DFT results

(110) Hg2AgBS4 surface (Pmn2_1, #31), BS-terminated, with S beneath by DFT (r2SCAN) -> directionally averaged tensile surface stress 0.1 N/m
Tb3WO9B (P6_3, #173), V_B, in the growth regime where the defect forms most readily by r2SCAN with HSE06 band edges (remark: further charges may be stable) -> ΔE_f(q = +3) with the Fermi energy at the VBM -1.11 eV, ΔE_f(q = +2) with the Fermi energy at the VBM -0.29 eV, ΔE_f(q = +1) with the Fermi energy at the VBM 0.91 eV, ΔE_f(q = 0) with the Fermi energy at the VBM 3.52 eV, ΔE_f(q = -1) with the Fermi energy at the VBM 5.60 eV, ΔE_f(q = -2) with the Fermi energy at the VBM 8.36 eV